Simulation summary

Calculations on a Mg-for-Al substitution next to a Mg-for-Al substitution (MgAl–MgAl) in AlN (charge 0, spin 1, about Cs symmetry, nucleus: Al with 4 N at 1.87 to 1.91 Å, 2.93 Å from the atom with the most spin) with PBEsol on HSE06 geometries (remark: the isotropic part lacks core polarization) yield an a_iso(²⁷Al) of -4.94 MHz and a b(²⁷Al) = (A∥ − A_iso)/2 of 0.50 MHz.
Calculations on gaseous SiH(OEt)3 (name: triethoxysilane) with binary-encounter-Bethe (BEB) theory on Hartree-Fock orbitals with an ωB97M-V threshold (remark: not checked against measurements) yield a 12 eV total electron ionisation (EI) cross-section of 0.152 Å² and a 15 eV total electron ionisation (EI) cross-section of 1.47 Å².
Calculations on intact adsorbed benzaldehyde on Si(100)(2×1) with 0.5 ML OH and 0.5 ML H paired on each dimer, with OH confined to one side of the row (surface coverage 0.85 nm⁻²) with r2SCAN on r2SCAN+rVV10 geometries (remark: the surface is metastable, as it has a lower form; at best metastable, as a reacted form is lower) yield a change in vacuum level on adsorption (after minus before) of -0.38 eV.
With r2SCAN+rVV10, we obtain for the reaction 2 N (adatoms) → N2(g) (desorption of a group V dimer) at two adatoms in neighbouring hollows (bare N and bare N) on clean GaN(0001) with N adatoms, strained by −1.5% in its plane (not counting the cost of moving one adatom there from the 2×2 pattern, 1.02 nm² cell) (remark: not checked against measurements; a spin crossing wasn't calculated; a structure isn't fully relaxed; its electronic state is in doubt; the forward barrier counts from a state in which a bond has already changed; the path was followed in a higher electronic state) an Ea (relative to an intermediate) of 2.84 eV.
Calculations on the reaction Ni(iPr-amd)2* → Ni(CH3CH(CH3)NC(CH2)NCH(CH3)CH3)(iPr-amd)* + H* on Ni/Si-terminated NiSi(111) precovered with 3.9 Cl per nm² (1.54 nm² cell, iPr-amd: N,N'-diisopropylacetamidinate) with harmonic transition-state theory on rev-vdW-DF2 (remark: this method missed its lab check on clean surfaces' barriers; the saddle has no imaginary mode on a rigid slab; the surface itself rearranges; the layer rearranges into a higher form than its reference, and a lower one may exist; the search may have missed a lower arrangement of the layer; may be too fast, as any rise to the separated fragments isn't counted) yield a decadic logarithm of the reactive sticking coefficient at 300 °C in the absence of blocking by the layer of -4.0.
With r2SCAN on r2SCAN+rVV10 geometries, we obtain for 2H-WSe2 (P63/mmc) doped on the W site to V/(V + W) = 12.5% (2.0×10²¹ cm⁻³) (layered bulk, neutral dopants in a periodic supercell, undoped r2SCAN+rVV10 lattice parameters, without SOC) (remark: the same calculation in HSE06 missed its lab check) a theoretical band-gap change ΔEg for jellium hole doping of the pure host to the same carrier concentration of 0.015 eV.
With LDA on r2SCAN+rVV10 geometries, we obtain for a shorted capacitor of polar (Pca21) HfO2 (111) between Ru(0001) electrodes (6 cation planes thick, hcp Ru strained to fit the film, abrupt single-domain model, polarization counted from cubic fluorite, with 1/2 O removed and 1/2 N added for each outermost cation at its top interface, at the bottom electrode) (remark: the same calculation in r2SCAN+rVV10 missed its lab check; includes any change in the interface's bonding) a change in the interfacial barrier EC − EF on ferroelectric switching (P away from minus toward the electrode) of -0.27 eV.
With DFT-r2SCAN, we obtain for NbAl3 (I4/mmm, #139) (D0₂₂-type, [010] shear on (001), only the resolved shear stress nonzero) (remark: this method missed its lab check; in r2SCAN an instability sets in before the peak) a theoretical strength in shear τth (first local maximum of the Cauchy stress) of 21.3 GPa and a normalized ideal shear strength τ_max/G of 0.183.
Calculations on a surface W atom (bonded to 10 W, and to O of the adsorbate; 0.1 Å above the adsorbate-free surface's top heavy atom; one of 3 alike) beside reacted Si(nPr)(OMe)3 (split into C5H13O2Si (on W) and CH3O (on W)) on adsorbate-free W(110) (surface coverage 0.67 nm⁻²) with RPBE ΔSCF on r2SCAN+rVV10 geometries (remark: its lab check passed, but had no case like this; other products may be lower) yield a W 4f7/2 binding energy (referenced to the Fermi level, calibrated to one measured line) of 31.42 eV and a W 4f7/2 BE shift from the substrate signal of 0.03 eV.
Calculations on a Sn atom (bonded to 2 Cl, and to O of the surface) of intact adsorbed SnCl2 on α-cristobalite SiO2(101) with 4.9 Q³ silanols/nm² (surface coverage 0.61 nm⁻²) with r2SCAN on r2SCAN+rVV10 geometries yield a Bader charge on Sn in the ground state of 1.27 e, a Bader charge on Sn in the core-hole state, including the charge of the hole of 1.74 e and an adsorbate Bader electron gain in the core-hole state (overstates charge transfer) of 0.15.
With rev-vdW-DF2, we obtain for (CH3)2NNH2* on Br-precovered Mo(110), 5.3 Br nm⁻² (surface cell area 1.12 nm²) a net atoms-in-molecules (AIM) charge of the adsorbate of 0.07 e, a ΔΦ (after minus before adsorption) of -0.67 eV and a highest harmonic vibrational frequency of the adsorbate of 3327 cm⁻¹.
Calculations on interstitial Cu at the coherent twin boundary on (111) in GaP (F-43m) (a rotation twin, charge +1, relative to its lowest site in the bulk on the polar fault's lower-energy side) with PBEsol on rescaled r2SCAN geometries (VASP) (remark: not checked against measurements; uncertain by about 0.005 eV from the potential step across the fault) yield an E_site (2.8 Å from the fault midplane toward the anion face, neighbors: 4 P) of -0.019 eV.
Calculations on an O atom (bonded to 2 In and 2 Zn; 2.75 Å from the defect) at interstitial H (charge -1; as H on metal; nearest metals Zn at 1.6 Å, In at 1.9 Å, In at 3.0 Å, In at 3.4 Å and In at 3.5 Å) in amorphous multicomponent oxide with In, Ga and Zn cations in a mole ratio of 3:1:1 with LAK on r2SCAN geometries (remark: such values missed their lab check; a learned potential made the glass; usually not the lowest form at this charge) yield a ¹⁷O NMR quadrupolar coupling parameter C_Q of 1.95 MHz.
With DFT-HSE06, we obtain for a Ru-for-Al substitution (RuAl) in luzonite-type Ga0.75Al0.25As (ordered alloy) (remark: unreliable, as a larger cell changes the relaxation energy greatly) a Franck-Condon shift dFC for capture of an electron by a center of charge +1 of 0.19 eV and a ⟨ħω⟩ (e⁻ capture, initial q = +1) of 21 meV.
With ωB97M-V//r2SCAN+rVV10, we obtain for the reaction MgCl2(CH3CN)* + CH3CN(g) → MgCl2(CH3CN)2* at a top Mg atom (originally bonded to 5 O) on bare MgO(100) (1.41 nm² cell) (remark: not checked against measurements; a state may be metastable) an energy of reaction for ligand uptake of -0.71 eV.
Calculations on an O vacancy close to the o-HfO2(100)/a-SiO2 heterointerface (depth into orthorhombic HfO2 from interface 1: 0.7 Å) with DFT-r2SCAN (remark: one site in one model; the defect moves or rebonds away from this site; the same calculation in HSE06 missed its lab check) yield a CTL (+2/0) relative to the o-HfO2 VBM of 4.46 eV.
With G0W0@ωB97X-D3(BJ)//ωB97X-D3(BJ), we obtain for gaseous WO2(OH)2 (name: dihydroxodioxotungsten) (remark: not checked against measurements) an EB of occupied level 1 (numbered from the HOMO, degenerate levels grouped) of 11.4 eV, an EB of occupied level 2 (numbered from the HOMO, degenerate levels grouped) of 12.2 eV, an EB of occupied level 3 (numbered from the HOMO, degenerate levels grouped) of 12.7 eV, an EB of occupied level 4 (numbered from the HOMO, degenerate levels grouped) of 13.1 eV, an EB of occupied level 5 (numbered from the HOMO, degenerate levels grouped) of 13.4 eV and an EB of occupied level 6 (numbered from the HOMO, degenerate levels grouped) of 14.2 eV.
With ωB97M-V//ωB97X-D3(BJ), we obtain for the reactant complex of the gas-phase oxidative addition Rh(acac) + H2S → RhH(acac)(SH) (triplet; acac: acetylacetonate) (remark: not checked against measurements; a ground state's spin is unsure) a relative enthalpy at 298 K (vs. separated reactants) of -95.6 kJ mol⁻¹.
With r2SCAN on HSE06 geometries, we obtain for Ga on C's site in C (Fd-3m) (charge +1, spin 1, about C3v symmetry, nucleus: C with 4 C at 1.53 to 1.54 Å, 2.35 Å from the atom with the most spin, mean of 6 alike) (remark: probably depends on the cell's size; in a test radical the isotropic part was over 25% off the all-electron value) an isotropic HFCC for ¹³C of 6.84 MHz and a dipolar part of the ¹³C hyperfine interaction, (A∥ − A_iso)/2 of 2.36 MHz.
Calculations on O-deficient, Pr-doped monoclinic ZrO2 (P21/c), 12.5% of cation sites holding Pr and 3.12% of O sites empty for charge neutrality (0 GPa, Zr28Pr4O62 quasirandom supercell, single configuration) with DFT-PBEsol (remark: not checked against measurements; 4f levels left out) yield a theoretical energy band gap (counting any defect levels) of 3.56 eV.
Calculations on (0001)-oriented wurtzite AlN between shorted (111)-oriented platinum electrodes (8 cation planes thick, fcc Pt strained to fit the film, abrupt single-domain model, with 2/3 N added for each outermost cation at its top interface, polarized away from the top interface) with PBEsol on r2SCAN+rVV10 geometries (remark: not checked against measurements; an electrode reconstructed; an electrode reconstructed in the reference capacitor; includes any change in the interface's reconstruction) yield an uncorrected E_form relative to the stoichiometric interface, with the nitrogen chemical potential set by N2 at 0 K of 1.69 eV per N added.
Calculations on an interstitial H atom next to a F-for-O substitution (H_i–F_O) in ordered Hf0.5Zr0.5O2 (Pc, #7) (O site, 1 Hf + 2 Zr neighbours at a mean 2.11 Å, net moment 0 μB at charge +2 and 1 μB at charge +1) with HISS (remark: one charge is never the lowest (negative U); the pair isn't bound at some charges; from an extrapolated curve; such barriers missed their lab check, and real ones can be far lower) yield a classical electron capture barrier at charge +2 from the configuration coordinate diagram of 0.01 eV and an activation barrier for capture of an electron at charge +2, Marcus model of 0.02 eV.
With r2SCAN-D4/SMD//B3LYP-D4, we obtain for the aqueous cleavage of the Si-O bond of Si(C(CH3)3)(OH)2-OSiH3 (a cluster model of a low-k film or a silane's monolayer) by water (helped by H3PO4) (3 additional explicit water molecules, 1 M etchant, associative mechanism) (remark: this method missed its lab check) a ΔG‡(25 °C, largest rise from reactants or any earlier minimum) of 115.6 kJ mol⁻¹ and a base-10 logarithm of the per-bond Eyring rate in s⁻¹ at 25 °C and an etchant concentration of 1 mol L⁻¹ of -7.5.
Calculations on an O atom (bonded to 2 In and 2 Zn; 2.51 Å from the defect) at an O vacancy with one H 2.0 Å away (charge -1; as H on metal; the missing O was bonded to 1 In and 3 Zn; the metals nearest to the vacant site are In at 1.6 Å, Zn at 1.9 Å, Zn at 2.1 Å, Zn at 2.6 Å and Zn at 3.3 Å) in amorphous ternary oxide containing indium and zinc in a mole ratio of 1 to 1 with DFT-r2SCAN (remark: such values missed their lab check; a learned potential made the glass; it may ionize in a larger cell; metals trap two of the electrons, and in HSE06 such forms are almost never as stable as charge +1) yield a ¹⁷O NMR quadrupolar coupling parameter C_Q of -3.26 MHz and a quadrupolar asymmetry parameter ηQ of 0.42.